Calculated properties

At the DFT-r2SCAN level, monoclinic EuI3O9 (P21/c) shows an atomic volume of 15.2 Å^3/atom.
According to DFT-r2SCAN, monoclinic Zr5Ir2 (C2/c) has a real dielectric function ε1(633 nm) of -0.83 and an ε2 at 633 nm of 22.
At the DFT-r2SCAN level, monoclinic AgFe2S3 (P21/c) shows a dE_g/dP of -15.6 meV/GPa, a calculated V(dE_g/dV) of 0.77 eV, a calculated derivative of the smallest direct gap with respect to ln V of 0.77 eV, a relative change in magnetic moment per unit volumetric strain, (dM/M)/(dV/V) of 0.35 and a bulk modulus (K) of 49.3 GPa.
At the r2SCAN+rVV10 level, triclinic C18H18N4O10S2 (P-1) shows a calculated Eg (direct) of 2.56 eV.